DFT results

(010) CoNb₂(P₂O₇)₃ surface [No. 14], outermost layer O, subsurface O, half a plane of O and O; r²SCAN+U; height of occupied surface states above the valence-band maximum (VBM) 0.17 eV; mean of the two principal surface stresses (tension positive) 0.8 N/m